Relaxed structures from a DFT study of the reaction O-InMe(dmp)* + H2O → O-In(OH)(dmp)* + CH4 (co-reactant's ligand exchange; following O-H* + InMe2(dmp) → O-InMe(dmp)* + CH4; the grafted In is bonded to two OH of the surface; dmp = 3-dimethylaminopropyl) on hydroxylated rutile SnO2(110), with 4.7 terminal OH and 4.7 bridging OH per nm²

They can include metastable forms and reference structures, such as a clean host or a free molecule. Learned potentials proposed many of the starting structures, and made any amorphous part.

A slab (C5H36InNO109Sn48), relaxed in r2SCAN+rVV10 with the first 90 atoms held:
200
Lattice="11.7086 0 0 4.0184 10.9974 0 0 0 32.5" pbc="T T F"
H 0.828 0.143 6.003
H 3.453 1.976 6.006
H 6.062 3.806 6
H 8.692 5.643 6.003
H 11.317 7.475 6.007
H 13.927 9.304 6.001
O 2.922 1.295 6.444
O 5.537 3.125 6.444
O 8.164 4.962 6.444
O 10.786 6.794 6.445
O 13.402 8.622 6.445
O 4.319 10.459 6.444
H 6.565 1.755 6.693
H 9.187 3.588 6.692
H 11.807 5.422 6.694
H 2.718 7.256 6.695
H 5.341 9.089 6.694
H 7.963 10.921 6.693
O 7.095 1.01 7.107
O 9.716 2.843 7.107
O 12.337 4.676 7.109
O 3.249 6.51 7.108
O 5.871 8.343 7.108
O 8.492 10.176 7.108
O 9.669 0.12 8.24
O 12.29 1.953 8.241
O 3.202 3.786 8.242
O 5.824 5.618 8.24
O 8.445 7.452 8.241
O 11.066 9.284 8.242
Sn 2.659 1.777 8.392
Sn 5.279 3.61 8.392
Sn 7.901 5.443 8.391
Sn 10.522 7.275 8.392
Sn 13.143 9.109 8.392
Sn 4.056 10.942 8.392
Sn 8.5 1.793 8.464
Sn 11.122 3.626 8.466
Sn 2.034 5.459 8.466
Sn 4.655 7.292 8.465
Sn 7.277 9.125 8.466
Sn 9.898 10.958 8.466
O 4.719 1.633 8.638
O 7.339 3.466 8.635
O 9.961 5.299 8.638
O 12.582 7.132 8.638
O 3.494 8.965 8.635
O 6.116 10.798 8.637
O 7.262 0.776 9.745
O 9.883 2.609 9.745
O 12.504 4.442 9.746
O 3.417 6.274 9.746
O 6.038 8.107 9.745
O 8.659 9.94 9.746
O 11.658 0.071 10.449
O 5.192 3.738 10.449
O 7.813 5.57 10.449
O 2.571 1.904 10.45
O 10.434 7.403 10.45
O 13.056 9.236 10.45
Sn 1.314 0.911 11.747
O 5.114 1.058 11.712
Sn 3.936 2.744 11.747
O 7.735 2.891 11.712
Sn 6.556 4.577 11.747
O 10.356 4.724 11.713
Sn 9.178 6.41 11.747
O 12.977 6.557 11.713
Sn 11.799 8.243 11.747
O 3.89 8.39 11.713
Sn 14.42 10.076 11.748
O 6.511 10.223 11.714
Sn 7.173 0.904 11.802
Sn 9.794 2.737 11.802
Sn 12.415 4.57 11.802
Sn 3.328 6.403 11.802
Sn 5.949 8.236 11.802
Sn 8.57 10.069 11.802
O 9.226 0.759 11.857
O 11.847 2.592 11.857
O 2.76 4.425 11.858
O 5.381 6.258 11.858
O 8.002 8.091 11.858
O 10.623 9.924 11.857
O 2.657 1.782 13.054
O 5.278 3.615 13.054
O 7.899 5.448 13.054
O 10.52 7.28 13.054
O 13.141 9.114 13.054
O 4.054 10.947 13.054
O 7.12 0.978 13.847
O 9.74 2.81 13.846
O 12.362 4.642 13.842
O 3.282 6.466 13.841
O 5.91 8.3 13.845
O 8.529 10.134 13.847
O 9.639 0.164 15.04
O 12.261 2.001 15.036
O 5.798 5.662 15.048
Sn 11.695 0.017 15.099
Sn 2.602 1.843 15.109
Sn 5.228 3.682 15.099
Sn 11.084 3.677 15.147
O 3.172 3.824 15.058
Sn 7.852 5.517 15.101
Sn 13.707 5.507 15.136
Sn 4.625 7.344 15.135
Sn 10.477 7.352 15.106
O 8.422 7.496 15.059
Sn 13.099 9.185 15.116
O 11.046 9.329 15.06
Sn 5.847 0.012 15.154
O 4.663 1.696 15.196
Sn 8.467 1.844 15.156
O 7.287 3.532 15.192
O 9.91 5.367 15.191
O 12.536 7.197 15.194
O 3.447 9.022 15.173
Sn 7.245 9.178 15.152
O 6.067 10.855 15.166
O 7.205 0.856 16.45
O 9.825 2.703 16.45
O 12.438 4.544 16.439
O 3.367 6.351 16.43
O 5.977 8.181 16.45
O 8.608 10.01 16.45
O 11.624 0.116 17.129
O 2.501 1.928 17.169
O 5.143 3.812 17.155
O 7.768 5.645 17.161
O 10.411 7.469 17.174
O 13.052 9.295 17.182
O 5.069 1.114 18.266
O 7.683 2.959 18.279
O 10.312 4.798 18.3
O 12.954 6.624 18.341
O 6.475 10.265 18.281
Sn 3.894 2.769 18.411
Sn 6.529 4.617 18.436
Sn 9.151 6.464 18.439
O 3.834 8.402 18.355
Sn 1.244 0.93 18.492
Sn 7.133 0.97 18.507
Sn 9.75 2.81 18.51
Sn 12.369 4.636 18.487
Sn 3.296 6.435 18.464
Sn 5.9 8.303 18.5
Sn 11.794 8.308 18.459
Sn 8.524 10.137 18.505
Sn 14.427 10.153 18.491
O 9.191 0.829 18.624
O 11.821 2.656 18.645
O 2.727 4.438 18.573
O 10.59 9.961 18.642
O 5.372 6.295 18.684
O 7.972 8.122 18.69
O 2.695 1.752 19.809
O 5.294 3.571 19.791
O 7.933 5.409 19.805
O 10.56 7.251 19.815
O 13.112 9.201 19.788
O 4.089 10.907 19.774
H 3.224 1.013 20.221
H 5.824 2.821 20.194
H 8.467 4.659 20.207
H 11.085 6.51 20.218
H 5.124 9.572 20.4
O 6.852 1.441 20.462
O 9.489 3.285 20.469
O 12.182 5.083 20.471
O 3.127 6.442 20.508
O 5.612 8.714 20.51
O 8.298 10.608 20.469
H 13.57 9.008 20.681
H 2.307 5.983 20.759
H 6.296 0.76 20.868
H 8.944 2.602 20.887
H 11.653 4.391 20.894
H 7.79 9.91 20.904
H 15.008 9.983 21.579
In 4.262 7.599 21.916
O 14.613 9.148 21.869
H 5.822 5.496 22.133
H 13.09 5.713 22.643
C 5.678 6.283 22.879
H 6.64 6.771 23.032
H 12.699 7.397 23.037
H 3.348 4.782 23.313
C 13.161 6.483 23.412
N 2.852 6.75 23.737
C 3.571 5.516 24.094
C 5.085 5.725 24.169
H 12.605 6.14 24.297
H 5.53 4.756 24.418
H 14.091 8.644 24.474
C 2.925 7.757 24.797
H 3.187 5.117 25.045
H 5.32 6.383 25.01
H 3.961 8.04 24.985
H 14.201 7.377 25.733

A slab (C5H36InNO109Sn48), relaxed in r2SCAN+rVV10 with the first 90 atoms held:
200
Lattice="11.7086 0 0 4.0184 10.9974 0 0 0 32.5" pbc="T T F"
H 0.828 0.143 6.003
H 3.453 1.976 6.006
H 6.062 3.806 6
H 8.692 5.643 6.003
H 11.317 7.475 6.007
H 13.927 9.304 6.001
O 2.922 1.295 6.444
O 5.537 3.125 6.444
O 8.164 4.962 6.444
O 10.786 6.794 6.445
O 13.402 8.622 6.445
O 4.319 10.459 6.444
H 6.565 1.755 6.693
H 9.187 3.588 6.692
H 11.807 5.422 6.694
H 2.718 7.256 6.695
H 5.341 9.089 6.694
H 7.963 10.921 6.693
O 7.095 1.01 7.107
O 9.716 2.843 7.107
O 12.337 4.676 7.109
O 3.249 6.51 7.108
O 5.871 8.343 7.108
O 8.492 10.176 7.108
O 9.669 0.12 8.24
O 12.29 1.953 8.241
O 3.202 3.786 8.242
O 5.824 5.618 8.24
O 8.445 7.452 8.241
O 11.066 9.284 8.242
Sn 2.659 1.777 8.392
Sn 5.279 3.61 8.392
Sn 7.901 5.443 8.391
Sn 10.522 7.275 8.392
Sn 13.143 9.109 8.392
Sn 4.056 10.942 8.392
Sn 8.5 1.793 8.464
Sn 11.122 3.626 8.466
Sn 2.034 5.459 8.466
Sn 4.655 7.292 8.465
Sn 7.277 9.125 8.466
Sn 9.898 10.958 8.466
O 4.719 1.633 8.638
O 7.339 3.466 8.635
O 9.961 5.299 8.638
O 12.582 7.132 8.638
O 3.494 8.965 8.635
O 6.116 10.798 8.637
O 7.262 0.776 9.745
O 9.883 2.609 9.745
O 12.504 4.442 9.746
O 3.417 6.274 9.746
O 6.038 8.107 9.745
O 8.659 9.94 9.746
O 11.658 0.071 10.449
O 5.192 3.738 10.449
O 7.813 5.57 10.449
O 2.571 1.904 10.45
O 10.434 7.403 10.45
O 13.056 9.236 10.45
Sn 1.314 0.911 11.747
O 5.114 1.058 11.712
Sn 3.936 2.744 11.747
O 7.735 2.891 11.712
Sn 6.556 4.577 11.747
O 10.356 4.724 11.713
Sn 9.178 6.41 11.747
O 12.977 6.557 11.713
Sn 11.799 8.243 11.747
O 3.89 8.39 11.713
Sn 14.42 10.076 11.748
O 6.511 10.223 11.714
Sn 7.173 0.904 11.802
Sn 9.794 2.737 11.802
Sn 12.415 4.57 11.802
Sn 3.328 6.403 11.802
Sn 5.949 8.236 11.802
Sn 8.57 10.069 11.802
O 9.226 0.759 11.857
O 11.847 2.592 11.857
O 2.76 4.425 11.858
O 5.381 6.258 11.858
O 8.002 8.091 11.858
O 10.623 9.924 11.857
O 2.657 1.782 13.054
O 5.278 3.615 13.054
O 7.899 5.448 13.054
O 10.52 7.28 13.054
O 13.141 9.114 13.054
O 4.054 10.947 13.054
O 7.121 0.978 13.847
O 9.74 2.81 13.846
O 12.362 4.642 13.842
O 3.282 6.466 13.841
O 5.91 8.3 13.844
O 8.529 10.134 13.847
O 9.639 0.164 15.04
O 12.262 2.001 15.036
O 5.798 5.662 15.047
Sn 11.696 0.017 15.1
Sn 2.602 1.843 15.109
Sn 5.229 3.682 15.099
Sn 11.084 3.677 15.147
O 3.172 3.824 15.058
Sn 7.853 5.517 15.101
Sn 13.707 5.507 15.136
Sn 4.625 7.344 15.134
Sn 10.477 7.352 15.107
O 8.422 7.496 15.06
Sn 13.1 9.185 15.116
O 11.046 9.329 15.061
Sn 5.847 0.012 15.154
O 4.664 1.696 15.197
Sn 8.467 1.844 15.156
O 7.287 3.532 15.191
O 9.91 5.367 15.191
O 12.536 7.197 15.194
O 3.447 9.022 15.173
Sn 7.245 9.178 15.152
O 6.067 10.855 15.166
O 7.206 0.856 16.449
O 12.438 4.543 16.439
O 3.367 6.351 16.43
O 5.977 8.181 16.45
O 9.826 2.704 16.45
O 8.608 10.009 16.45
O 11.624 0.116 17.129
O 2.502 1.928 17.169
O 5.143 3.812 17.155
O 7.768 5.645 17.161
O 10.411 7.47 17.174
O 13.052 9.296 17.183
O 5.069 1.114 18.266
O 7.683 2.959 18.278
O 10.312 4.798 18.301
O 12.954 6.624 18.34
O 6.475 10.265 18.28
Sn 3.894 2.769 18.411
Sn 6.529 4.617 18.436
Sn 9.151 6.464 18.439
O 3.834 8.401 18.357
Sn 1.245 0.93 18.492
Sn 7.133 0.97 18.507
Sn 9.75 2.81 18.511
Sn 12.369 4.636 18.487
Sn 3.296 6.434 18.464
Sn 5.9 8.303 18.499
Sn 11.795 8.308 18.46
Sn 8.524 10.137 18.505
Sn 14.427 10.153 18.492
O 9.191 0.829 18.624
O 11.821 2.656 18.646
O 2.727 4.438 18.572
O 10.591 9.961 18.643
O 5.372 6.295 18.686
O 7.973 8.122 18.689
O 2.696 1.752 19.808
O 5.294 3.571 19.791
O 7.933 5.409 19.805
O 10.561 7.251 19.815
O 13.113 9.2 19.789
O 4.09 10.907 19.774
H 3.225 1.013 20.22
H 5.825 2.82 20.193
H 8.467 4.658 20.207
H 11.086 6.511 20.219
H 5.125 9.571 20.401
O 6.852 1.441 20.461
O 9.484 3.286 20.47
O 12.186 5.086 20.472
O 3.123 6.439 20.506
O 5.617 8.715 20.51
O 8.297 10.608 20.468
H 13.575 9.004 20.68
H 2.302 5.979 20.756
H 6.296 0.76 20.869
H 8.94 2.603 20.887
H 11.662 4.393 20.899
H 7.785 9.913 20.901
H 15.014 9.975 21.582
In 4.27 7.588 21.91
O 14.62 9.138 21.866
H 5.82 5.473 22.098
H 13.09 5.739 22.662
C 5.686 6.255 22.851
H 6.651 6.737 22.999
H 12.73 7.43 23.056
H 3.336 4.778 23.31
C 13.178 6.508 23.429
N 2.877 6.752 23.743
C 3.582 5.507 24.089
C 5.101 5.693 24.143
H 12.623 6.175 24.318
H 5.533 4.715 24.377
H 14.163 8.657 24.482
C 2.975 7.756 24.804
H 3.207 5.113 25.045
H 5.359 6.339 24.987
H 4.018 8.012 24.992
H 14.241 7.387 25.74

A slab (C5H36InNO109Sn48), relaxed in r2SCAN+rVV10 with the first 90 atoms held:
200
Lattice="11.7086 0 0 4.0184 10.9974 0 0 0 32.5" pbc="T T F"
H 0.828 0.143 6.003
H 3.453 1.976 6.006
H 6.062 3.806 6
H 8.692 5.643 6.003
H 11.317 7.475 6.007
H 13.927 9.304 6.001
O 2.922 1.295 6.444
O 5.537 3.125 6.444
O 8.164 4.962 6.444
O 10.786 6.794 6.445
O 13.402 8.622 6.445
O 4.319 10.459 6.444
H 6.565 1.755 6.693
H 9.187 3.588 6.692
H 11.807 5.422 6.694
H 2.718 7.256 6.695
H 5.341 9.089 6.694
H 7.963 10.921 6.693
O 7.095 1.01 7.107
O 9.716 2.843 7.107
O 12.337 4.676 7.109
O 3.249 6.51 7.108
O 5.871 8.343 7.108
O 8.492 10.176 7.108
O 9.669 0.12 8.24
O 12.29 1.953 8.241
O 3.202 3.786 8.242
O 5.824 5.618 8.24
O 8.445 7.452 8.241
O 11.066 9.284 8.242
Sn 2.659 1.777 8.392
Sn 5.279 3.61 8.392
Sn 7.901 5.443 8.391
Sn 10.522 7.275 8.392
Sn 13.143 9.109 8.392
Sn 4.056 10.942 8.392
Sn 8.5 1.793 8.464
Sn 11.122 3.626 8.466
Sn 2.034 5.459 8.466
Sn 4.655 7.292 8.465
Sn 7.277 9.125 8.466
Sn 9.898 10.958 8.466
O 4.719 1.633 8.638
O 7.339 3.466 8.635
O 9.961 5.299 8.638
O 12.582 7.132 8.638
O 3.494 8.965 8.635
O 6.116 10.798 8.637
O 7.262 0.776 9.745
O 9.883 2.609 9.745
O 12.504 4.442 9.746
O 3.417 6.274 9.746
O 6.038 8.107 9.745
O 8.659 9.94 9.746
O 11.658 0.071 10.449
O 5.192 3.738 10.449
O 7.813 5.57 10.449
O 2.571 1.904 10.45
O 10.434 7.403 10.45
O 13.056 9.236 10.45
Sn 1.314 0.911 11.747
O 5.114 1.058 11.712
Sn 3.936 2.744 11.747
O 7.735 2.891 11.712
Sn 6.556 4.577 11.747
O 10.356 4.724 11.713
Sn 9.178 6.41 11.747
O 12.977 6.557 11.713
Sn 11.799 8.243 11.747
O 3.89 8.39 11.713
Sn 14.42 10.076 11.748
O 6.511 10.223 11.714
Sn 7.173 0.904 11.802
Sn 9.794 2.737 11.802
Sn 12.415 4.57 11.802
Sn 3.328 6.403 11.802
Sn 5.949 8.236 11.802
Sn 8.57 10.069 11.802
O 9.226 0.759 11.857
O 11.847 2.592 11.857
O 2.76 4.425 11.858
O 5.381 6.258 11.858
O 8.002 8.091 11.858
O 10.623 9.924 11.857
O 2.657 1.782 13.054
O 5.278 3.615 13.054
O 7.899 5.448 13.054
O 10.52 7.28 13.054
O 13.141 9.114 13.054
O 4.054 10.947 13.054
O 7.12 0.978 13.847
O 9.74 2.81 13.845
O 12.362 4.642 13.842
O 3.281 6.466 13.841
O 5.91 8.3 13.844
O 8.528 10.135 13.847
O 9.639 0.165 15.039
O 12.261 2.002 15.036
O 5.798 5.662 15.047
Sn 11.695 0.018 15.099
Sn 2.602 1.843 15.11
Sn 5.228 3.682 15.099
Sn 11.084 3.678 15.147
O 3.172 3.824 15.057
Sn 7.852 5.517 15.101
Sn 13.707 5.508 15.137
Sn 4.625 7.344 15.135
Sn 10.477 7.352 15.107
O 8.421 7.496 15.059
Sn 13.099 9.185 15.116
O 11.046 9.329 15.06
Sn 5.847 0.012 15.154
O 4.663 1.696 15.196
Sn 8.467 1.845 15.156
O 7.287 3.532 15.19
O 9.91 5.367 15.19
O 12.536 7.197 15.193
O 3.446 9.022 15.172
Sn 7.244 9.178 15.152
O 6.067 10.855 15.165
O 7.205 0.856 16.449
O 9.825 2.704 16.45
O 12.437 4.544 16.44
O 3.367 6.351 16.431
O 5.977 8.182 16.449
O 8.607 10.01 16.45
O 11.623 0.117 17.129
O 2.501 1.929 17.169
O 5.142 3.813 17.155
O 7.767 5.646 17.161
O 10.412 7.47 17.174
O 13.05 9.296 17.181
O 5.069 1.114 18.266
O 7.683 2.958 18.276
O 10.311 4.798 18.299
O 12.956 6.624 18.344
O 6.474 10.266 18.279
Sn 3.894 2.769 18.412
Sn 6.529 4.617 18.436
Sn 9.15 6.465 18.44
O 3.833 8.402 18.354
Sn 1.244 0.93 18.492
Sn 7.133 0.97 18.506
Sn 9.749 2.811 18.511
Sn 12.369 4.637 18.488
Sn 3.297 6.434 18.467
Sn 5.899 8.304 18.499
Sn 11.794 8.308 18.46
Sn 8.523 10.138 18.505
Sn 14.426 10.153 18.49
O 9.191 0.83 18.623
O 11.82 2.656 18.645
O 2.727 4.439 18.575
O 10.589 9.961 18.642
O 5.372 6.296 18.683
O 7.972 8.122 18.688
O 2.695 1.752 19.809
O 5.295 3.57 19.79
O 7.933 5.408 19.805
O 10.56 7.251 19.815
O 13.112 9.201 19.786
O 4.088 10.907 19.773
H 3.224 1.013 20.22
H 5.826 2.819 20.191
H 8.467 4.658 20.206
H 11.086 6.508 20.217
H 5.12 9.573 20.397
O 6.853 1.441 20.461
O 9.482 3.286 20.469
O 12.179 5.088 20.471
O 3.138 6.439 20.514
O 5.61 8.717 20.508
O 8.295 10.608 20.468
H 13.574 9.011 20.681
H 2.312 5.992 20.767
H 6.3 0.76 20.87
H 8.936 2.604 20.885
H 11.651 4.397 20.897
H 7.782 9.912 20.9
H 15 9.983 21.577
In 4.266 7.604 21.92
O 14.605 9.145 21.859
H 5.899 5.553 22.253
H 13.201 5.569 22.688
C 5.718 6.379 22.947
H 12.694 7.245 22.967
H 6.659 6.914 23.07
C 13.2 6.385 23.41
H 3.472 4.796 23.457
N 2.863 6.756 23.755
C 3.643 5.587 24.193
C 5.143 5.883 24.269
H 12.638 6.062 24.298
H 13.971 8.652 24.386
H 5.636 4.96 24.591
C 14.553 7.815 24.766
H 3.856 8.169 24.968
H 5.331 6.612 25.062
H 3.269 5.226 25.163
H 14.115 7.453 25.708
